{"formula": "magnesium zinc oxide (Mg2ZnO3)", "sg": "Immm, No. 71", "xc": "SevenNet-l3i5 (machine-learned potential)", "volume [Å^3/atom]": 10}
{"formula": "Mg5S4Te", "sg": "R-3m", "case": "(11-20) surface, 5.7 Å film", "xc": "GGA-PBEsol", "mean distance to the closest neighbouring atom [Å]": 2.561, "slab thickness between the outermost nuclei [Å]": 4.408, "smallest interatomic separation [Å]": 2.485}
{"formula": "FePd2Co3Ni3 intermetallic", "sg": "P31m, No. 157", "xc": "PET-OMat-S (machine-learned potential)", "formation energy per atom [eV per atom]": 0.0}
{"formula": "LuPd3 intermetallic", "sg": "Pm-3m, No. 221", "case": "Lu_Pd⁰ defect, 32-atom supercell", "xc": "r²SCAN", "remark": "doubtful", "mean density of states in a window of roughly ±0.4 eV centred on EF [states/eV per atom]": 0.203}
{"formula": "ordered In0.6Al0.4As0.8Sb0.2", "sg": "Cm, No. 8", "case": "Vac_In⁰ defect (site 2 of 3), 30-atom supercell, elemental reference states", "xc": "PET-OMat-S+D3(BJ) (machine-learned potential)", "defect formation enthalpy ΔHf [eV]": 2.4}
{"formula": "rubidium ruthenium germanide (RbRu2Ge2)", "sg": "Fddd, No. 70", "xc": "MACE-MPA-0 (machine-learned potential)", "lowest ω_opt(Γ) (< 0 if imaginary) [cm^-1]": 61.50}
{"formula": "lithium gallium chloride (LiGaCl4)", "sg": "C2/m, No. 12", "xc": "HSE06@PBE", "computed smallest valence-to-conduction band gap at the same k-point [eV]": 4.562}
{"formula": "cobalt platinum silicide (CoPtSi2)", "sg": "Pmc2_1, No. 26", "case": "(0 1 0) face, 5.9 Å thick film", "xc": "r²SCAN", "computed band-gap energy [eV]": 0.0}
{"formula": "B3AlP4", "sg": "P-4m2", "case": "neutral P vacancy (next to 2 B), 32-atom cell, from the pure elements", "xc": "GGA-PBEsol", "defect formation enthalpy ΔHf [eV]": 2.8}
{"formula": "tungsten molybdenum silicide (W2MoSi6)", "sg": "C222, No. 21", "case": "(0 0 1) face, 6.6 Å thick film", "xc": "GGA-PBE", "work function [eV]": 4.5}
{"formula": "Zr2S3Se", "sg": "P3m1", "case": "neutral Se vacancy, 24-atom cell", "xc": "PBE+D3(BJ)", "mean radial displacement of the defect's first coordination shell (positive outward) [Å]": 0.053, "maximum host-atom displacement [Å]": 0.058}
{"formula": "AlBP2", "sg": "P-4m2, No. 115", "xc": "CHGNet 0.3.0 (machine-learned potential)", "remark": "doubtful: the cell and its end members may not have kept one structure", "enthalpy of mixing ΔH_mix from the F-43m end members BP and AlP [meV/atom]": 119.2}